Calculated properties

formula, space group, system, method, remark, result
"Al0.75Sc0.25N (wurtzite), Lu content 4.17% of cation sites", -, "stress-free, one quasi-random Al34Sc12Lu2N48 cell", DFT-HSE06, -, longitudinal wave velocity along the c axis at constant electric displacement 8.71 km s⁻¹
Al, #225, in hydrostatic tension, DFT-r2SCAN, -, elastic modulus under equal triaxial loading (3B = 3 × bulk modulus) 280 GPa
"tetragonal (P42/nmc) Hf0.5Zr0.5O2:Y,F with Y at a cation-site fraction of 6.25% and F at an anion-site fraction of 3.12%", -, "stress-free, one quasi-random Hf15Zr15Y2O62F2 cell", HSE06 on r2SCAN+rVV10 geometries, not checked against measurements, calculated band-gap energy (counting any defect levels) 5.93 eV
the aqueous cleavage of the Si-O bond of SiF2-O in the ring SiF2O(SiH2O)4 (a cluster model of SiO2) by HF, -, "3 further explicit waters, etchant at 1 mol/L, associative path", r2SCAN-D4/SMD//B3LYP-D4, this method missed its lab check; the change with temperature is unreliable, log10 of the reaction rate per bond in 1/s from the Eyring equation at 80 °C with 1 M etchant 5.1
single Ti atom on freestanding pristine monolayer 1H-MoSe2, -, where it lands, r2SCAN+rVV10, this method missed its lab check, "atom–sheet distance, measured from the sheet's mid-plane 3.17 angstrom"
hydroxyl-covered (0001) face of alpha-Al2O3 bearing 15.3 bridged OH groups per square nanometre, -, "O atom (in a molecule with no bond to the surface; bonded to H and C; donating an H bond to O) of intact adsorbed acetic acid, coverage 0.73 per nm²", HSE06 ΔSCF on r2SCAN+rVV10 geometries, -, O 1s XPS binding energy referred to the vacuum level of the surface before adsorption and calibrated to a single measured peak 537.56 eV; O 1s binding energy shift relative to the substrate peak 3.41 eV
clean Pt(111) surface, -, "full inhibitor layer of ethanol (bound by EtOH → C2H5O* + ½ H2), 1.67 nm² cell, 4.2 molecules per nm²", rev-vdW-DF2//r2SCAN+rVV10, r2SCAN+rVV10 missed its lab check on layers' densities and losses, mean reaction energy per molecule -0.47 eV; reaction energy of putting back the most weakly held molecule -0.19 eV
elementary step CFO* + * → CO* + F* on Ir(111), -, -, RPBE//rev-vdW-DF2, not checked against measurements, "surface reaction energy ΔE, each adsorbate in its own cell -0.81 eV"